At the r²SCAN level, LiBa3N (P6_3/mmc, no. 194) shows a density of states within about 0.4 eV of the Fermi level of 0.752 states/eV per atom.

According to DFT-LDA, ordered Hf0.8Zr0.2C (R-3m, no. 166) has a density of states within about 0.4 eV of the Fermi level of 0.155 states/eV per atom.

At the vdW-DF level, 6R-TaS2 (R3m) shows a density of states within about 0.4 eV of the Fermi level of 0.531 states/eV per atom.

At the PW91 level, AgAu (P4/mmm, no. 123) shows a density of states within about 0.4 eV of the Fermi level of 0.260 states/eV per atom.

According to r²SCAN, a neutral missing Ta atom in TaGe2 (P3_212, no. 153) (periodic cell with 27 atoms) has a density of states within about 0.4 eV of the Fermi level of 0.314 states/eV per atom.

According to r²SCAN, Fe2Pt2NiPd (P1, no. 1) has a density of states within about 0.4 eV of the Fermi level of 0.733 states/eV per atom, a spin polarisation near the Fermi level of -57.30 % and a largest spin moment on one atom of 3.326 μB.

According to r2SCAN+rVV10, a Ga atom occupying a Sn lattice site in TiSnS4 (P2/m, no. 10) (1-in-4 replacement) has a density of states within about 0.4 eV of the Fermi level of 0.194 states/eV per atom.

At the GGA-PBE level, a neutral missing Nb atom (next to 6 Se) in ordered NbS0.5Se1.5 (P3m1, no. 156) (periodic cell with 24 atoms) shows a density of states within about 0.4 eV of the Fermi level of 0.578 states/eV per atom.

At the GGA-PBE level, TiNb2Al9 (C2/m, no. 12) shows a density of states within about 0.4 eV of the Fermi level of 0.272 states/eV per atom.

At the r2SCAN+rVV10 level, a Mn atom occupying a W lattice site (site 1 of 2) in WN (P6_3/mmc, no. 194) (1-in-16 replacement) shows a density of states within about 0.4 eV of the Fermi level of 0.330 states/eV per atom, a spin polarisation near the Fermi level of 7.70 %, a net spin moment of the cell of 3.34 μB and a largest spin moment on one atom of 3.654 μB.

According to vdW-DF-cx, a neutral missing C atom in WMoCSi (P3m1, no. 156) (periodic cell with 36 atoms) has a density of states within about 0.4 eV of the Fermi level of 0.504 states/eV per atom.

According to GGA-PBE, a neutral missing N atom (next to 5 Ta) in ordered Ta0.5Nb0.5N (Pm, no. 6) (periodic cell with 24 atoms) has a density of states within about 0.4 eV of the Fermi level of 0.244 states/eV per atom.

At the GGA-PBEsol level, Zr3Ag (Pm-3m, no. 221) shows a density of states within about 0.4 eV of the Fermi level of 1.218 states/eV per atom.

At the r²SCAN level, ZrGa3 (C2/m, no. 12) shows a density of states within about 0.4 eV of the Fermi level of 0.224 states/eV per atom.

At the r²SCAN level, a Cu atom occupying a Co lattice site (next to 4 Fe and 8 Ni) in MnFe2Co4Ni5 (Pmmm, no. 47) (doped with 12.5% copper) shows a density of states within about 0.4 eV of the Fermi level of 0.682 states/eV per atom, a spin polarisation near the Fermi level of -53.59 %, a net spin moment of the cell of 37.05 μB and a largest spin moment on one atom of 3.255 μB.

At the DFT-LDA level, ordered Hf0.5Zr0.5N (P4/mmm, no. 123) shows a density of states within about 0.4 eV of the Fermi level of 0.312 states/eV per atom.

At the GGA-PBE level, a neutral missing W atom (site 1 of 3) in TaW3N4 (C2, no. 5) (periodic cell with 24 atoms) shows a density of states within about 0.4 eV of the Fermi level of 0.289 states/eV per atom.

At the GGA-PBE level, a neutral Al-on-Fe antisite (13-fold site) in Fe6AlAsN2 (I-42m) (40-atom cell) shows a density of states within about 0.4 eV of the Fermi level of 0.817 states/eV per atom, a spin polarisation near the Fermi level of -0.95 %, a net spin moment of the cell of 18.83 μB and a largest spin moment on one atom of 1.742 μB.

At the GGA-PBEsol level, a Zn atom occupying an Al lattice site (site 4 of 5) in CdAl7 (P2/m, no. 10) (doped with 7.14% zinc) shows a density of states within about 0.4 eV of the Fermi level of 0.396 states/eV per atom.

At the RPBE level, PdAuPb4 (I422, no. 97) shows a density of states within about 0.4 eV of the Fermi level of 0.475 states/eV per atom and a highest zone-centre vibration of the computed cell of 121.1 cm⁻¹.

According to vdW-DF-cx, a Ga atom occupying a Si lattice site (next to 3 Mo, 5 Si, 1 Ta and 1 Ti) in TiTaMo2Si8 (C222, no. 21) (doped with 12.5% gallium) has a density of states within about 0.4 eV of the Fermi level of 0.376 states/eV per atom.

According to r2SCAN+D4, MgZn2As2P4 (P-42m, no. 111) has a density of states within about 0.4 eV of the Fermi level of 0.245 states/eV per atom.

According to GGA-PBEsol, neutral antisite Zr on the Hf sublattice (site 1 of 2) in Hf3ZrTi2N6 (P2/m, no. 10) (periodic cell with 24 atoms) has a density of states within about 0.4 eV of the Fermi level of 0.363 states/eV per atom.

At the SCAN level, Au3Ag4In5 (Cm, no. 8) shows a density of states within about 0.4 eV of the Fermi level of 0.279 states/eV per atom.